Simulation summary

LiPbNdIrO6 [P2_1, #4] was studied in HSE06 (remark: 4f levels left out), where its calculated band gap equals 1.63 eV.

Ca3Ag4Au3 [P2_1/m, #11] was studied in r2SCAN, where its formation enthalpy equals -0.51 eV atom⁻¹.

In2SbTe2 [Pm, #6] was studied in r²SCAN+rVV10, where its volume equals 36.9 A^3/atom.

Within r²SCAN+rVV10, BiCu3SnS4 [Cm, #8] is found to have a magnetization M of 0.00 μB per atom.

Within r2SCAN, LiPt2H7 [I4/mmm, #139] is found to have a formation enthalpy of -0.16 eV atom⁻¹.

Within r2SCAN, NiSiSb [P2_1/c, #14] is found to have a formation enthalpy of -0.14 eV atom⁻¹.

Within r²SCAN+U, Mg4W2O9 [C2/c, #15] is found to have a spin-spiral stabilization energy relative to the most stable collinear configuration of 0.0 meV per magnetic atom, an angular deviation δθ from collinearity for the nearest twisted spin pair in the magnetic spiral of 0.00 ° and a turn angle per unit length of the magnetic spiral of 0 ° per nm.

BaFe2GeSe6 [P-1, #2] was studied in r2SCAN, where its volume equals 27.5 A^3/atom.

Within r²SCAN+U, Fe2VO5 [C2/c] is found to have a maximum altermagnetic splitting ΔE_max of 0.45 eV, an average altermagnetic (AM) splitting of opposite-spin bands of 0.163 eV and an energy by which the lowest altermagnetic ordering is favored over its best non-AM competitor of 19.5 meV per magnetic atom.

GaVF3 [Imma] was studied in HSE06, where its HSE06 mean altermagnetic band splitting equals 0.006 eV.

Li3Y3SnF16 [P-4, #81] was studied in r2SCAN, where its volume equals 12.1 A^3/atom.

SrBC2 [P2_1/c, #14] was studied in a learned potential, on a structure that the potential relaxed and DFT didn't, where its equilibrium volume V_0 from ML force field relaxation only (no DFT relaxation) equals 13.58 A^3/atom, its E_f (MLIP energy and geometry, not DFT-relaxed) equals -0.285 eV atom⁻¹ and its ΔE_MLIP vs. competing phases (MLIP-relaxed, not DFT-relaxed) equals 28 meV per atom.

Ba4SiP4 [P-43n, #218] was studied in LAK, where its formation enthalpy equals -1.15 eV atom⁻¹.

Within r2SCAN, Ti5VNi4 [P4/m, #83] (spin polarization neglected) is found to have a bulk modulus B_0 of 165 GPa.

Within r2SCAN, AgTaS3 [Cmcm, #63] is found to have a density of 6.85 g cm⁻³, an energy relative to competing phases of -2 meV per atom and a total density of states (TDOS) at E_F of 0.01 per eV per atom. When AgTaS3 (phase not stated) is measured, the density is 6.82 g/cm³ (orthorhombic, layered).

Within r2SCAN, the (021) surface of Al2W3N6 [Cmcm] (remark: perhaps lowered by a distortion) is found to have a surface formation energy of 2.23 J m-2.

Within r2SCAN, Zn2VN3 [Cmc2_1, #36] is found to have a volume of 11.5 A^3/atom.

CoMnN2 [P-4m2] was studied in PBEsol, where its density equals 6.36 g cm⁻³, its energy relative to competing phases equals -28 meV per atom and its total density of states (TDOS) at E_F equals 0.78 per eV per atom.

GaGe3Sb [Imma, #74] was studied in r²SCAN+rVV10, where its magnetization M equals 0.00 μB per atom.

Co2VO5 [Pnnm, #58] was studied in r²SCAN+U, where its shear elastic modulus equals 36 GPa and its elastic modulus (E) equals 94 GPa.

Within r²SCAN+rVV10, Mn3AgAsTe2 [P4/nmm, #129] is found to have a magnetization M of 0.00 μB per atom.

Within r²SCAN+rVV10, HfZrSnO5 [P2_1/c, #14] is found to have a density of 7.50 g cm⁻³, an energy relative to competing phases of 20 meV per atom and a cohesive energy of 7.02 eV atom⁻¹.

MgBO2F [Pbca, #61] (gap: G0W0, wavelength: 150, thickness: 500) was studied in r²SCAN with independent particles and G0W0's gap, at 150 nm, where its n at 150 nm (for ħω < direct E_g) equals 1.62 and its birefringence Δn at 150 nm for a photon energy below the direct gap equals 0.020.

Within r²SCAN+rVV10, Ta2WO7 [P2_1/c, #14] is found to have a formation enthalpy of -2.82 eV atom⁻¹.